amorphous oxide with a metal composition of In:Ga:Zn = 1:3:2, O atom (bonded to 3 In and 1 Ga; 3.72 Å from the defect) at an O vacancy holding one H (charge -1; as H on metal; the missing O was bonded to 1 In and 3 Ga; nearest metals Ga at 1.8 Å, Ga at 2.2 Å, In at 2.2 Å, Ga at 2.4 Å and Ga at 3.0 Å) / LAK on r²SCAN geometries (remark: such values missed their lab check; a learned potential made the glass; metals trap two of the electrons, and in HSE06 such forms are almost never as stable as charge +1; includes a lasting rearrangement of the glass) / ¹⁷O QCC (C_Q) -2.56 MHz
triclinic HZO (P-1, No. 2), interstitial W, ordered alloy, under the most favorable growth conditions for the defect, Δμ_W = 0 eV relative to the elemental phase / r²SCAN with HSE06 band edges (remark: a lower state may be missing; an unsure finite-size correction; not checked against measurements) / ΔE_f(q = +6) with the Fermi energy at the VBM -9.15 eV / ΔE_f(q = +5) with the Fermi energy at the VBM -8.11 eV / ΔE_f(q = +4) with the Fermi energy at the VBM -6.30 eV
Al-doped Σ7(111) twist grain boundary in fcc Cu, one impurity atom per 1.16 nm² / r²SCAN (remark: only its sign was checked against measurements) / Rice-Wang strengthening energy per solute atom (positive = strengthening, negative = embrittling), solute in its most stable site on either fracture surface -0.11 eV / segregation-induced change in ideal work of fracture per unit area, solute at its most stable site on either fracture surface -0.02 J m-2
reaction [Sn(OH)4(H2O)2] + Cl⁻ + H⁺ ⇌ [SnCl(OH)3(H2O)2] + H2O in aqueous solution / ωB97M-V/SMD//B3LYP-D4 with no outer waters and a literature proton hydration energy (remark: not checked against measurements, and ωB97M-V/SMD's mean absolute error on binding constants is 8.1 log units) / logarithm of the equilibrium constant (log_10 K) at 25 °C 9.6 / standard reaction Gibbs energy at 25 °C -55.0 kJ mol⁻¹
amorphous indium zinc oxide with an atomic In:Zn ratio of 2:1, In atom (bonded to 5 O at 2.12 to 2.20 Å), quenched sample no. 1, free of defects / HSE06 on r²SCAN geometries (remark: such values missed their lab check, which had only other elements; a learned potential made the glass) / quadrupole coupling constant C_Q of ¹¹⁵In 246 MHz
bare InP(110), surface P atom (bonded to 3 In, and to Ga of the adsorbate; 0.3 Å below the adsorbate-free surface's top heavy atom) beside reacted GaMe3 (split into C2H6Ga (on P) and CH3 (on In)), coverage 0.68 per nm² / PBEsol ΔSCF on r²SCAN+rVV10 geometries (remark: its lab check passed, but had no case like this; other products may be lower) / P 2p3/2 core ionization energy (relative to the vacuum level of the surface with no adsorbate, calibrated using one experimental peak) 133.76 eV / P 2p3/2 binding energy shift relative to the substrate peak 0.25 eV
L12 Al3Sc(111) / 2 atomic planes of rock-salt TiN(001) / L12 Al3Sc(111) junction, in bottom-up order, commensurate supercell of 3:10:3 surface cells, at most 2.3% strain, no twist between close-packed rows, electrodes mutually aligned / PBEsol + Landauer transport (remark: the same calculation in r2SCAN missed its lab check on sharp joins of pure metals; an idealized interface) / area-normalized resistance 3.41 fΩ m² / mean electron reflectivity 65.0 % / Landauer conductance per unit cross-sectional area 0.1906 ×10¹⁵ S/m²
pristine TiN(100), ordered monolayer of the phosphonic acid C6H7O3P (R-PO(OH)2 → RPO3* + H2, R = phenyl), surface density 4.48 molecules per nm², 2 in each cell / optB88-vdW on rev-vdW-DF2 geometries (remark: not checked against measurements) / reaction energy per molecule relative to the uncoated surface and gas-phase molecules (negative = favorable) -3.37 eV
the reaction Al(CH3)3I* → Al(CH3)2I* + CH3* on Al-terminated γ-TiAl(110) / harmonic transition-state theory on r²SCAN+rVV10//rev-vdW-DF2 (remark: the same calculation in rev-vdW-DF2 missed its lab check on barriers; only an estimate, as no saddle converged; the slab's lower magnetic state isn't used; a reactant or product has no intact minimum; further bonds break past the saddle) / log10 of the forward rate constant in s⁻¹ at 200 °C 7.7 / log10 of the forward rate constant in s⁻¹ at 300 °C 8.7 / log10 of the forward rate constant in s⁻¹ at 400 °C 9.3
chlorine–scandium neutral-atom pair in isolation, lowest-energy state found, with respect to the isolated atoms / scalar-relativistic LDA (remark: not checked against measurements) / interatomic potential energy U(r) at r = 0.45 Å 1067.2 eV / interatomic potential energy U(r) at r = 0.5 Å 801.7 eV / interatomic potential energy U(r) at r = 0.6 Å 482.6 eV / interatomic potential energy U(r) at r = 0.7 Å 309.4 eV / interatomic potential energy U(r) at r = 0.8 Å 194.3 eV / interatomic potential energy U(r) at r = 0.9 Å 119.5 eV
reaction Mo((CH3)3CN)2(N(CH3)2)2* → Mo((CH3)3CN)2(N(CH3)2)* + N(CH3)2* on Mo(110) precovered with 3.4 C2H5 per nm², 1.75 nm² surface supercell / rev-vdW-DF2 (remark: this method missed its lab check on clean surfaces' barriers; the barrier may be too high, as the path starts above the reactants' lowest state) / TS energy vs. gas-phase reactant -1.79 eV / ΔΔE_TS (covered − clean, each vs. gas phase) 2.17 eV
a free-standing (001) film of 4 cation layers cut from polar orthorhombic (Pca21) ZrO2, polar axis c, bare, faces named by its polarization as cut / one-shot HSE06 on r²SCAN+rVV10 orbitals and geometries (remark: not checked against measurements) / energy of the uncleaved crystal above the bulk monoclinic phase (space group P21/c) 62.4 meV per cation
amorphous indium zinc oxide with an atomic In:Zn ratio of 1:1, In atom (bonded to 6 O; 3.67 Å from the defect) at interstitial H (charge -1; as H on metal; nearest metals Zn at 1.7 Å, In at 1.8 Å, Zn at 2.5 Å, In at 2.8 Å and Zn at 3.3 Å) / r²SCAN (remark: not checked against measurements; a learned potential made the glass; usually not the lowest form at this charge; without the cell's charged background, about 0.2 eV higher per unit of positive charge; with the core hole its sign may differ) / initial-state In 1s binding energy relative to the average for indium in the defect-free film -0.29 eV / In 1s binding energy shift in the initial-state approximation, relative to the same atom without the defect -0.02 eV
bare amorphous InGaZnO4, F atom (bonded to Zn and Ga of the surface) of reacted CF2 (split into CF (on Ga and O) and F (on Ga and Zn)), coverage 0.86 per nm² / r²SCAN ΔSCF on r²SCAN+rVV10 geometries (remark: not checked against measurements; one small patch, and a learned potential made the glass; other products may be lower) / F 1s binding energy shift relative to F bonded to C in gas-phase CF2 -5.29 eV / initial-state part of BE(F 1s) − BE(1s of C-bonded F in CF2 gas) -2.77 eV / final-state effect on the F 1s core-electron binding energy shift from F bonded to C in gaseous CF2 -2.52 eV
one Ta atom on free-standing monolayer 1T-HfSe2 with one Se vacancy in the upper face, where it lands from below / r²SCAN+rVV10 (remark: the spin state depends on the k-mesh) / Hirshfeld spin population of Ta, N↑ − N↓ 0.07 μ_B / total magnetization 1 μ_B
one Hf atom on free-standing monolayer 1H-MoS2 with a vacancy of one Mo and all its six S neighbours / HSE06+rVV10 on r²SCAN+rVV10 geometries (remark: the same calculation in r2SCAN+rVV10 missed its lab check; may not be converged; the empty opening is metastable) / transition-state energy for penetration relative to the free atom -8.91 eV / transition-state energy of through-layer migration, adatom on the pristine layer as reference -6.28 eV
amorphous SiO2 with 4.1 OH per nm², bis(ethylcyclopentadienyl)ruthenium adsorbed on a full inhibitor layer of butanoic acid (bound by nPrCOOH + OH* → C4H7O2* + H2O; 3.4 per nm²), less one molecule per cell,, 1.45 nm² cell / transition-state theory on r²SCAN+rVV10 (remark: not checked against measurements; one patch of a glass that a learned potential made; the slab has a lower form; with estimated vibrations) / Arrhenius activation energy for molecular desorption (250 °C) 0.70 eV / log10(A_des / s⁻¹) for molecular desorption at 250 °C 18.2 / log10[k_des,mol (s⁻¹)] at 150 °C 9.9 / log10[k_des,mol (s⁻¹)] at 250 °C 11.5 / log10[k_des,mol (s⁻¹)] at 350 °C 12.6
Sc-doped wurtzite AlN with Sc on 16.7% of cation sites, (0001) film, +2% biaxial strain, Al40Sc8N48 SQS cell, homogeneous polarization switching via the h-BN-like structure / r²SCAN / ½ΔP on switching, c-axis component 112.4 μC/cm²
Si(001)-2×1 surface without adsorbates, band of the Si-H stretch of SiH bonded to C and two Si (one mode per cell) at the reacting site after the step SiH2Cl2(g) → SiHCl2* + H* (at the two atoms of one dimer (bare Si and bare C)), 2.4 nm² supercell / rev-vdW-DF2 (remark: the product may have lower forms) / vibrational frequency in the harmonic approximation 2090 cm^-1
interstitial O in amorphous In-Zn oxide (In:Zn = 1:3), at a site where it rests at charge 0 as a peroxide ion, with O bonded to Zn at 1.94 Å, In at 2.17 Å, and O bonded to Zn at 1.98 Å, In at 2.24 Å, In at 2.63 Å / HSE (remark: a learned potential made the glass; not checked against measurements, and a related check on crystals missed; a single hole may be bound too weakly; one site in one model; includes a lasting rearrangement of the glass) / effective U of the defect -0.86 eV
germanium, substitutional Ti impurity, spin magnetic moments of 0 and 1 μB in charge states 0 and -1, respectively / HISS / configuration-coordinate difference ΔQ between the q = 0 and q = -1 equilibrium geometries 1.11 amu^½ Å / max. atomic displacement, 0/-1 0.02 Å
neon–mercury neutral-atom pair in isolation, lowest electronic state found, classical scattering, repulsive part of the potential, Hg projectile on a stationary Ne target, lab-frame energy / scalar-relativistic r²SCAN (remark: not checked against measurements) / nuclear stopping cross section at 1094 eV 676 eV Å² / nuclear stopping cross section at 3282 eV 1200 eV Å² / nuclear stopping cross section at 10940 eV 2050 eV Å² / nuclear stopping cross section at 32821 eV 3040 eV Å²
non-crystalline Si4O5N2, reaction Si-N + H2O → Si-OH + H-N of one molecule with one Si-N bond, at one 1.84 Å bond picked for a low transition state and for a low product, with the attacked Si bonded to 3 O and 1 N, and the leaving N to 3 Si at angles of 110° and 142° to the bond / rev-vdW-DF2 on r²SCAN+rVV10 geometries (remark: the same calculation in r2SCAN+rVV10 missed its lab check on reaction energies; a learned potential made the glass) / energy of the product minus that of the free molecule plus the empty glass -2.07 eV
gaseous c-C4H2F6⁻, doublet, much stretched, anion of: 1,1,2,2,3,3-hexafluorocyclobutane / ωB97X-D3(BJ) (remark: the ion is at best metastable) / energy of zero-point vibrations 1.615 eV